DFT results

With MACE-MPA-0+D3(BJ) (machine-learned potential), we obtain for BaSrSc2Se6 (Cm) an E_form of -1.6 eV/atom. Calculations on BaCaNi (No. 11) with DFT (PBEsol) yield an E_form of 0.0 eV/atom. Calculations on Y2HfC3 (No. 139) with hybrid DFT (HSE06) yield an E_form of -0.2 eV/atom. Calculations on Zn3CdBi2P2N8 (P1) with PBEsol+D3(BJ) (remark: doubtful: it includes the strain energy of another functional's geometry) yield an E_form of -0.2 eV/atom. Calculations on barium zincate (BaZnO2) (No. 152) with DFT (LDA) (remark: doubtful: it includes the strain energy of another functional's geometry) yield an E_form of -2.4 eV/atom. Calculations on KAg2Cu3P2 (No. 166) with PET-OMAD-S (machine-learned potential) yield an E_form of -0.1 eV/atom. Calculations on ordered Cs0.75K0.25H (No. 221) with PET-OMAD-S (machine-learned potential) yield an E_form of -0.2 eV/atom. With MACE-MPA-0 (machine-learned potential), we obtain for ordered Sr2Al0.5Ga1.5O5 (No. 42) an E_form of -2.6 eV/atom. With DFT (LDA), we obtain for NaAg3TiSe4 (No. 215) an E_form of -0.6 eV/atom. Calculations on VHg2 (No. 139) with rev-vdW-DF2 (remark: doubtful: it includes the strain energy of another functional's geometry) yield an E_form of 0.4 eV/atom. With r2SCAN+rVV10, we obtain for YAgNiGe2 (No. 119) (remark: doubtful: it includes the strain energy of another functional's geometry) an E_form of -0.5 eV/atom. Calculations on LiBaN (No. 131) with DFT (LDA) yield an E_form of -0.8 eV/atom. With hybrid DFT (HSE06), we obtain for KSrAs (No. 216) (remark: doubtful: it includes the strain energy of another functional's geometry) an E_form of -0.8 eV/atom. With DFT (r2SCAN), we obtain for ordered Sn0.5Si2Ge0.5C2 (No. 8) an E_form of 0.1 eV/atom. Calculations on GaSiCN (P3m1) with hybrid DFT (HSE06) yield an E_form of -0.5 eV/atom. Calculations on TaVNb2W2C6 (No. 38) with WC (remark: doubtful: it includes the strain energy of another functional's geometry) yield an E_form of -0.3 eV/atom. With hybrid DFT (HSE06), we obtain for Li3CoO4 (No. 65) (remark: not the ground state) an E_form of -1.4 eV/atom. Calculations on Cs2ThCl5I (No. 107) with MACE-MPA-0 (machine-learned potential) yield an E_form of -2.2 eV/atom. Calculations on Li2HgPbTe4 (No. 121) with SOGGA yield an E_form of -0.3 eV/atom. Calculations on Pd5AuIn2 (No. 139) with DFT (PBEsol) yield an E_form of -0.4 eV/atom. With r2SCAN+rVV10, we obtain for AgAuAlGaSe4 (No. 82) an E_form of -0.5 eV/atom. With PET-OMAD-S+D3(BJ) (machine-learned potential), we obtain for BeHg4Se5 (No. 82) an E_form of -0.2 eV/atom. With DFT (PBEsol), we obtain for Hg4SeTe3 (P3m1) an E_form of -0.1 eV/atom. Calculations on Ti2CP (No. 194) with DFT (PBEsol) yield an E_form of -1.1 eV/atom.